Simulation summary

According to RPBE//rev-vdW-DF2, the dissociation of adsorbed SiHBr₂ into adsorbed SiBr₂ and H on Mo(111) (remark: the path may rise further; only an estimate, as no saddle converged; further bonds break past the saddle) has a reaction barrier measured from the adsorbed reactant of 0.26 eV.
According to r²SCAN+rVV10//rev-vdW-DF2, HN(CH₃)₂* → N(CH₃)₂* + H* on the N-terminated ε-TaN(101̄1) surface (remark: the same calculation in rev-vdW-DF2 missed its lab check) has a reaction barrier measured from the adsorbed reactant of 0.87 eV and a transition-state energy referenced to the vapour-phase reactant of -1.22 eV.
At the rev-vdW-DF2 level, the reaction CH3CCH3* → CH3CCH2* + H* on Si-terminated C54-TiSi2(111) (remark: this method missed its lab check) shows a reaction barrier measured from the adsorbed reactant of 0.41 eV.
At the optB88-vdW//rev-vdW-DF2 level, *AlHI → *AlI + *H on the Al/Ir-terminated IrAl(110) facet (remark: the same calculation in rev-vdW-DF2 missed its lab check; a bond is so stretched that an adsorbate may be little more than its pieces) shows a reaction barrier measured from the adsorbed reactant of 0.14 eV.
At the RPBE//rev-vdW-DF2 level, the dissociation of adsorbed CH₃CH₂CH₂ into adsorbed CH₃CHCH₂ and H on Ir(111) shows a reaction barrier measured from the adsorbed reactant of 0.48 eV.
At the optB88-vdW//rev-vdW-DF2 level, the elementary step CH₃CHCHC* + * → CH₃CCHC* + H* on θ-CuAl₂(001) with Al termination (remark: the same calculation in rev-vdW-DF2 missed its lab check) shows a reaction barrier measured from the adsorbed reactant of 1.33 eV.
At the rev-vdW-DF2 level, the reaction SiHI3* → SiHI2* + I* on Si-terminated NbSi2(10-12) (remark: this method missed its lab check; an adsorbate has partly split; the barrier may be too low, as DFT didn't follow the whole path) shows a reaction barrier measured from the adsorbed reactant of 0.06 eV.
According to RPBE//rev-vdW-DF2, *SiICH₂CHCH₂ → *CH₂CHCH₂ + *SiI on the Si-terminated (111) facet of CoSi₂ has a reaction barrier measured from the adsorbed reactant of 1.17 eV.
According to RPBE//rev-vdW-DF2, the carbon-depositing step CNH₂* → NH₂* + C* on the (111) face of copper has a reaction barrier measured from the adsorbed reactant of 2.55 eV.
At the optB88-vdW//rev-vdW-DF2 level, the dissociation of adsorbed CF₄ into adsorbed CF₃ and F on Ru(0001) (remark: the same calculation in rev-vdW-DF2 missed its lab check) shows a reaction barrier measured from the adsorbed reactant of 1.54 eV and a transition-state energy referenced to the vapour-phase reactant of 1.33 eV.
According to r²SCAN+rVV10//rev-vdW-DF2, the dissociation of adsorbed CH₂CHCO into adsorbed CHCHCO and H on Rh(111) (remark: the same calculation in rev-vdW-DF2 missed its lab check; the slab's lower magnetic state isn't used) has a reaction barrier measured from the adsorbed reactant of 0.46 eV.
At the RPBE//rev-vdW-DF2 level, *SiCl₂SiCl₃ → *SiCl₃ + *SiCl₂ on the Si-terminated (110) facet of Mo₃Si shows a reaction barrier measured from the adsorbed reactant of 0.50 eV.